DFT results

- monoclinic In₃GaN₂SbP (Cm): LDA volume 20.2 Å³ per atom
- Mg2Y6Ga3Si (I4mm), -2.4% biaxial strain in the (001) plane, other dimensions held: PBEsol (remark: without LO-TO splitting) highest zone-center phonon frequency 256 cm⁻¹